Computed values

When the surface step cyclo[CH₂CH₂CH₂CHCH]* → cyclo[CH₂CH₂CHCHCH]* + H* on the Si-terminated C54-TiSi₂(111) surface is calculated with optB88-vdW//rev-vdW-DF2 (remark: the same calculation in rev-vdW-DF2 missed its lab check), the activation barrier from the adsorbed reactant is 1.05 eV and the energy of the transition state relative to the gas-phase reactant is 0.29 eV.
When the H-transfer step from adsorbed SiHOH to the Ru(10-11) surface, SiHOH* → SiOH* + H* is calculated with RPBE//rev-vdW-DF2, the activation barrier from the adsorbed reactant is 0.02 eV.
We ran RPBE//rev-vdW-DF2 on the reaction AlH2F* → AlHF* + H* on Rh(111) (remark: a bond is so stretched that an adsorbate may be little more than its pieces) and found that its activation barrier from the adsorbed reactant is 0.04 eV.
We ran r2SCAN+rVV10//rev-vdW-DF2 on the Mo(NH₂)Cl(ad) → Mo(HCl)(NH)(ad) step on the Mo/N termination of β-Mo₂N(001) (remark: the same calculation in rev-vdW-DF2 missed its lab check; the program warned about an electronic state) and found that its activation barrier from the adsorbed reactant is 2.78 eV.
When the H-transfer step from adsorbed MoHO₂I to the Mo(110) surface, MoHO₂I* → MoO₂I* + H* is calculated with r2SCAN+rVV10//rev-vdW-DF2 (remark: the same calculation in rev-vdW-DF2 missed its lab check), the activation barrier from the adsorbed reactant is 0.41 eV.
When the splitting of molecularly adsorbed P2 into 2 P adatoms on the Si-terminated PtSi(011) facet (axes ordered b < a < c) is calculated with r2SCAN+rVV10//rev-vdW-DF2 (remark: the same calculation in rev-vdW-DF2 missed its lab check), the activation barrier from the adsorbed reactant is 0.88 eV.
We ran r2SCAN+rVV10//rev-vdW-DF2 on the reaction O2* → 2 O* on Co/Si-terminated CoSi(100) (remark: the same calculation in rev-vdW-DF2 missed its lab check; it probably has a faster way to split; the slab's lower magnetic state isn't used) and found that its activation barrier from the adsorbed reactant is 0.22 eV and its energy of the transition state relative to the gas-phase reactant is -2.06 eV.
When the reaction HCN* → CH* + N* on Ni(111) is calculated with optB88-vdW//rev-vdW-DF2 (remark: the same calculation in rev-vdW-DF2 missed its lab check), the activation barrier from the adsorbed reactant is 1.23 eV and the energy of the transition state relative to the gas-phase reactant is -0.32 eV.